DFT results

| Formula | Case | Method | Remark | Result |
|---|---|---|---|---|
| ferroelectric orthorhombic (Pca2_1) HfO2(111) sandwiched between short-circuited Si-terminated NiSi2(111) electrodes | 6 cation planes thick, fluorite-type NiSi2 strained to fit the film, abrupt single-domain model, polarization counted from cubic fluorite | RPBE on r2SCAN+rVV10 geometries | the same calculation in r2SCAN+rVV10 missed its lab check; the electrode is strained by up to 6.5%; includes any change in the interface's bonding | n-type Schottky barrier for P away from the electrode relative to P toward it -0.43 eV |
| shorted metal-ferroelectric-metal structure of Pca2_1 Hf0.5Zr0.5O2(001) with Ti-terminated TiN(111) as top and bottom electrodes | 8 cation planes thick, ordered alloy, at -1% biaxial strain, rock-salt TiN strained to fit the film, abrupt single-domain model, polarization counted from cubic fluorite | LDA on r2SCAN+rVV10 geometries | the same calculation in r2SCAN+rVV10 missed its lab check; includes any change in the interface's bonding | n-type Schottky barrier for P away from the electrode relative to P toward it 0.08 eV |
| (001)-oriented SrMoO3/P4mm-PbZr0.5Ti0.5O3/SrMoO3 heterostructure with MoO2-terminated electrodes under short-circuit boundary conditions | 17 cation planes thick, ending in PbO, ordered alloy, cubic perovskite SrMoO3 strained to fit the film, abrupt single-domain model | LDA on r2SCAN+rVV10 geometries | the same calculation in r2SCAN+rVV10 missed its lab check; sensitive to spin; carriers spilled into the film in r2SCAN+rVV10, so barriers and fields reflect a pinned band edge, not the interface; includes any change in the interface's bonding | n-type Schottky barrier for P away from the electrode relative to P toward it 0.97 eV |
| a shorted capacitor of wurtzite Al0.67Sc0.33N (0001) between Ir(111) electrodes | 8 cation planes thick, ordered alloy with zigzag chains of the rarer cation, fcc Ir strained to fit the film, abrupt single-domain model | RPBE on r2SCAN+rVV10 geometries | the same calculation in r2SCAN+rVV10 missed its lab check; includes any change in the interface's bonding | n-type Schottky barrier for P away from the electrode relative to P toward it -0.42 eV |
| a shorted capacitor of tetragonal (P4mm) PbTiO3 (001) between SrO-ended SrNbO3(001) electrodes | 17 cation planes thick, ending in TiO2, cubic perovskite SrNbO3 strained to fit the film, abrupt single-domain model | TASK on r2SCAN+rVV10 geometries | the same calculation in r2SCAN+rVV10 missed its lab check; sensitive to the k-mesh; carriers spilled into the film in r2SCAN+rVV10, so barriers and fields reflect a pinned band edge, not the interface; includes any change in the interface's bonding | n-type Schottky barrier for P away from the electrode relative to P toward it 0.49 eV |
| Pt(111)/wz-Al0.67Sc0.33N(0001)/Pt(111) heterostructure under short-circuit conditions | 12 cation planes thick, ordered alloy with zigzag chains of the rarer cation, fcc Pt strained to fit the film, abrupt single-domain model | PBEsol on r2SCAN+rVV10 geometries | the same calculation in r2SCAN+rVV10 missed its lab check; includes any change in the interface's bonding | n-type Schottky barrier for P away from the electrode relative to P toward it -0.31 eV |
| Pt(001)/P4mm-BaTiO3(001)/Pt(001) junction in short circuit | 21 cation planes thick, ending in BaO, fcc Pt strained to fit the film, abrupt single-domain model | r2SCAN+rVV10 | this method missed its lab check; includes any change in the interface's bonding | n-type Schottky barrier for P away from the electrode relative to P toward it -0.46 eV; switching-induced shift of the electron injection barrier, extrapolated to a thick film (P away from minus toward the electrode) -0.41 eV; effective screening length λ_eff -0.053 angstrom |
| short-circuited Cu(111)/Hf0.5Zr0.5O2(111)/Cu(111) capacitor with the film in the ferroelectric Pca2_1 phase | 6 cation planes thick, ordered alloy, fcc Cu strained to fit the film, abrupt single-domain model, polarization counted from cubic fluorite | LDA on r2SCAN+rVV10 geometries | the same calculation in r2SCAN+rVV10 missed its lab check; the electrode is strained by up to 5.7%; includes any change in the interface's bonding | n-type Schottky barrier for P away from the electrode relative to P toward it 0.13 eV |
| (001)-oriented LaNiO3/P4mm-KNbO3/LaNiO3 heterostructure with NiO2-terminated electrodes under short-circuit boundary conditions | 17 cation planes thick, ending in KO, cubic perovskite LaNiO3 strained to fit the film, abrupt single-domain model | r2SCAN+rVV10 | this method missed its lab check; sensitive to spin; carriers spilled into the film in r2SCAN+rVV10, so barriers and fields reflect a pinned band edge, not the interface; includes any change in the interface's bonding | n-type Schottky barrier for P away from the electrode relative to P toward it 0.79 eV; switching-induced shift of the electron injection barrier, extrapolated to a thick film (P away from minus toward the electrode) 1.08 eV; effective screening length λ_eff 0.127 angstrom |
| short-circuited Zr(0001)/Hf0.5Zr0.5O2(001)/Zr(0001) capacitor with a polar Pca2_1 film | 8 cation planes thick, ordered alloy, hcp Zr strained to fit the film, abrupt single-domain model, polarization counted from cubic fluorite | RPBE on r2SCAN+rVV10 geometries | the same calculation in r2SCAN+rVV10 missed its lab check; the electrode is strained by up to 6.6%; an electrode reconstructed; includes any change in the interface's bonding | n-type Schottky barrier for P away from the electrode relative to P toward it -0.43 eV |
| (001)-oriented SrVO3/P4mm-KNbO3/SrVO3 heterostructure with VO2-terminated electrodes under short-circuit boundary conditions | 17 cation planes thick, ending in KO, cubic perovskite SrVO3 strained to fit the film, abrupt single-domain model | PBEsol on r2SCAN+rVV10 geometries | the same calculation in r2SCAN+rVV10 missed its lab check; sensitive to the k-mesh; sensitive to spin; carriers spilled into the film in r2SCAN+rVV10, so barriers and fields reflect a pinned band edge, not the interface; includes any change in the interface's bonding | n-type Schottky barrier for P away from the electrode relative to P toward it 0.18 eV |
| short-circuited Ir(111)/Hf0.5Zr0.5O2(001)/Ir(111) capacitor with a polar Pca2_1 film | 8 cation planes thick, ordered alloy, fcc Ir strained to fit the film, abrupt single-domain model, polarization counted from cubic fluorite | PBEsol with a finer k-mesh on r2SCAN+rVV10 geometries | the same calculation in r2SCAN+rVV10 missed its lab check; the electrode is strained by up to 6.7%; includes any change in the interface's bonding | n-type Schottky barrier for P away from the electrode relative to P toward it -0.10 eV |
| a shorted capacitor of polar (Pca21) Hf0.5Zr0.5O2 (111) between Ru(0001) electrodes | 6 cation planes thick, ordered alloy, hcp Ru strained to fit the film, abrupt single-domain model, polarization counted from cubic fluorite, with 1/2 O added and 1/2 H added for each outermost cation at its top interface, at the top electrode | LDA on r2SCAN+rVV10 geometries | the same calculation in r2SCAN+rVV10 missed its lab check; includes any change in the interface's bonding | n-type Schottky barrier for P away from the electrode relative to P toward it -0.27 eV |
| short-circuited W(110)/ZrO2(001)/W(110) capacitor with a polar Pca2_1 film | 6 cation planes thick, bcc W strained to fit the film, abrupt single-domain model, polarization counted from cubic fluorite | RPBE on r2SCAN+rVV10 geometries | the same calculation in r2SCAN+rVV10 missed its lab check; the film is so thin that its interfaces distort its middle; includes any change in the interface's bonding | n-type Schottky barrier for P away from the electrode relative to P toward it -0.15 eV |
| Al(111)/wz-Al0.67Sc0.33N(0001)/Al(111) heterostructure under short-circuit conditions | 16 cation planes thick, ordered alloy with zigzag chains of the rarer cation, fcc Al strained to fit the film, abrupt single-domain model | LDA on r2SCAN+rVV10 geometries | the same calculation in r2SCAN+rVV10 missed its lab check; an electrode reconstructed; includes any change in the interface's bonding | n-type Schottky barrier for P away from the electrode relative to P toward it -0.15 eV |
| (001)-oriented SrRuO3/P4mm-PbTiO3/SrRuO3 heterostructure with RuO2-terminated electrodes under short-circuit boundary conditions | 17 cation planes thick, ending in PbO, cubic perovskite SrRuO3 strained to fit the film, abrupt single-domain model, with Ba in place of all the outermost cations at its top interface, at the bottom electrode | RPBE on r2SCAN+rVV10 geometries | the same calculation in r2SCAN+rVV10 missed its lab check; carriers spilled into the film in r2SCAN+rVV10, so barriers and fields reflect a pinned band edge, not the interface; sensitive to spin; a band edge is near the Fermi level in r2SCAN+rVV10, so carriers may spill into the film; includes any change in the interface's bonding | n-type Schottky barrier for P away from the electrode relative to P toward it 0.95 eV |